AlC₂SeTi₄ (P6̄m2); PET-MAD-S 1.6 (machine-learned potential); shear modulus (Hill average): 114.5 GPa; Young's modulus (Hill average): 268.9 GPa; elastic constant C11: 279.2 GPa; elastic constant C12: 60.92 GPa; elastic constant C13: 73.92 GPa; elastic constant C33: 265.0 GPa
N₄Nb₂TaV (Pmm2); PET-MAD-S 1.6 (machine-learned potential); shear modulus (Hill average): 220.0 GPa; Young's modulus (Hill average): 529.9 GPa; Poisson's ratio (Hill average): 0.205; longitudinal speed of sound in a polycrystal: 7.891 km/s; transverse speed of sound in a polycrystal: 4.809 km/s; elastic Debye temperature: 725.9 K